First-principles data

r²SCAN+rVV10 run on initially bare tetragonal SrTiO3(001), TiO2-ended, after replacing 7.4 O per nm² by S, 1.21 nm² cell (remark: a rebuilt layer, which a real surface needn't reach) finished: ⟨q_Bader⟩, added S, CN_Ti = 2 = -0.97 e, d_S-Ti (avg.), added S bound to 2 Ti = 2.328 Å
r²SCAN+rVV10 run on rearranged bare β-Si3N4(0001) after HF adsorption to a coverage of 6.0 nm⁻², 1.50 nm² cell (remark: a rebuilt layer, which a real surface needn't reach) finished: ⟨q_Bader⟩, added F, CN_Si = 1 = -0.88 e, d_F-Si (avg.), added F bound to 1 Si = 1.594 Å
r²SCAN+rVV10 run on reconstruction of the F-bearing fluorinated (-111) facet of m-HfO2, after HF adsorption (4.6 molecules nm⁻²), 1.31 nm² cell (remark: a rebuilt layer, which a real surface needn't reach) finished: ⟨q_Bader⟩, added H, CN_O = 1 = 0.67 e, d_H-O (avg.), added H bound to 1 O = 0.989 Å
r²SCAN+rVV10 run on S-adsorbed TiN(100) (θ = 5.6 S/nm², initially adsorbate-free surface), 0.71 nm² cell (remark: a rebuilt layer, which a real surface needn't reach) finished: ⟨q_Bader⟩, added S, CN_Ti = 2 = -0.77 e, d_S-Ti (avg.), added S bound to 2 Ti = 2.366 Å
r²SCAN+rVV10 run on I-substituted H/4H-SiC(000-1) (one H atop each outermost C, 12.2 H per nm² replaced), 0.98 nm² cell (remark: a rebuilt layer, which a real surface needn't reach; on the hexagonally stacked one of this polytype's two terraces) finished: ⟨q_Bader⟩, added I, CN_Si = 1 = -0.52 e, d_I-Si (avg.), added I bound to 1 Si = 2.443 Å
r²SCAN+rVV10 run on initially bare α-Al2O3(1-102), after adsorbing 0.8 HF per nm², 1.22 nm² cell finished: ⟨q_Bader⟩, added F, CN_Al = 1 = -0.88 e, d_F-Al (avg.), added F bound to 1 Al = 1.721 Å